Calculated properties

Compound & Symmetry & System & Functional & Remark & Result \\
\hline
Al$_4$Ga$_4$N$_7$P & Cm & neutral missing nitrogen atom (site 2 of 7), 32-atom cell, from the pure elements & r²SCAN+D3(BJ) & - & E$_f$ 4.49 eV \\
LiO$_4$RbW & I$\bar{4}$ & (100) surface plane, 11.5 Å film & GGA-PBEsol & - & electron affinity χ 2.13 eV \\
BiLuO$_3$ & R3c & (11$\bar{2}$0) surface plane, 5.9 Å film & HSE & - & E$_{vac}$ − E$_{VBM}$ 5.91 eV \\
barium monoxide & - & thin (10$\bar{1}$0)-oriented layer, about 8 Å thick, with Ca for the outermost Ba & GGA-PBEsol & - & electron affinity χ 2.07 eV \\
LaRh2Zn5 & Immm & In substituting for Zn (9-fold site), 1 in 20 & r²SCAN & - & energy of substitution -0.07 eV \\
GeRu$_2$Ti & - & thin (110)-oriented layer, about 8 Å thick & HSE & - & calculated energy band gap 0.00 eV \\
Ag2Cu3Al8 & Cmmm & Zn substituting for Ag, 1 in 4 & GGA-PBEsol & - & density of states within about 0.4 eV of the Fermi energy 0.276 states/eV per atom \\
TlZnCl3 & Cc & - & HSE & doubtful: it relaxed to a cell whose proportions differ from the given one's by over 8% & calculated widest band gap in the vicinity of the Fermi level 5.336 eV; calculated energy gap between occupied and unoccupied states 5.336 eV \\
L21 InMnNi$_2$ & - & (110) surface plane, 6.3 Å film & AM05 & doubtful: it includes the strain energy of another functional's geometry & γ$_{surf}$ 1.85 J/m² \\
TaOsSb & F-43m & - & r²SCAN & - & lattice parameter a 6.193 Å; density ρ 13.78 g cm⁻³; mean nearest-neighbour distance 2.682 Å; shortest nearest-neighbor distance 2.682 Å \\
GaInTe & P3m1 & (11$\bar{2}$0) surface plane, 6.2 Å film & r²SCAN & - & density of states within about 0.2 eV of the Fermi energy 0.160 states/eV per atom \\
AsCu$_3$Se$_4$ & P$\bar{4}$3m & substitutional silicon impurity at the arsenic site, 1 in 8 & DFT-LDA & - & density of states within about 0.4 eV of the Fermi energy 0.467 states/eV per atom \\
MnRh$_4$Ti$_5$ & P4/mmm & (101) surface plane, 5.8 Å film & PBEsol+DMFT & - & long-time d-shell moment in the paramagnet (maximum over sites) 0.359 μB; instantaneous d-shell moment (maximum over sites) 1.974 μB; mass enhancement m*/m 1.272 \\
bismuth tantalate & Pnc2 & neutral missing oxygen atom (3-fold site), 24-atom cell, from the pure elements & DFT-LDA & doubtful: it includes the strain energy of another functional's geometry & E$_f$ 4.89 eV \\
CsCl-type InPd & - & substitutional calcium impurity at the palladium site, 1 in 16 & r²SCAN & - & energy of substitution 1.18 eV \\
AsIn$_4$NP$_2$ & Cm & (010) surface plane, 4.0 Å film & HSE & - & calculated energy band gap 2.47 eV \\
BrCl$_5$HOs & Cm & - & HSE06+D3 & - & avg. NN distance (Br) 2.200 Å; avg. NN distance (Cl) 2.081 Å \\
BaCuAs & P213 & (001) surface, 16.5 Å film & GGA-PBEsol & - & electron affinity χ 2.19 eV \\
RuB2 & - & (110) film, about 7 Å thick, with C for the outermost B & GGA-PBEsol & - & calculated energy band gap 0.00 eV \\
NiPt$_3$ & I4/mmm & - & GGA-PBEsol & - & density of states within about 0.2 eV of the Fermi energy 1.758 states/eV per atom; Fermi-surface average of v$_F$ 2.789 10⁵ m/s; spin polarisation in the vicinity of the Fermi level -22.19 %; maximum spin magnetic moment on a single atom 0.550 μB \\
Ni$_3$P$_4$PdTi$_2$Zr & Pm & - & r²SCAN & - & avg. distance from Zr to its 11 NNs 2.756 Å; avg. distance from Ti to its 11 NNs 2.714 Å \\
V$_8$W & I4/mmm & - & r²SCAN+D3(BJ) & - & V/N 13.3 Å³/atom \\
Hf$_4$NO & P2$_1$/c & (001) surface plane, 14.0 Å film & HISS & doubtful: it includes the strain energy of another functional's geometry & γ$_{surf}$ 2.81 J/m² \\
Ir$_5$MgMo$_4$ & P4/mmm & (110) surface plane, 7.8 Å film & r²SCAN+rVV10 & doubtful & density of states within about 0.2 eV of the Fermi energy 0.838 states/eV per atom \\